DFT results

With DFT (PBEsol), we obtain for a neutral Ge vacancy defect in scheelite HfGeO4 (periodic cell with 24 atoms) (remark: doubtful) a largest spin moment on one atom of 0.425 μB. With HSE06@PBE, we obtain for the PbCdSSe(11-20) surface in R3m, rhombohedral (thickness t = 8.0 Å) an ionization energy of 5.4 eV.